First-principles data

When oxygen-vacancy–hydrogen complex near the interface of an amorphous ZrO2 film on amorphous Al2O3 (0.1 Å from interface 1 on the amorphous Al2O3 side) is calculated with DFT-HSE06 (remark: one site in one model; includes a wider rearrangement of the stack; not checked against measurements), the binding energy (positive if bound) relative to interstitial H 4.7 Å into the amorphous Al2O3, Fermi level at the CBM of amorphous ZrO2 is -0.20 eV.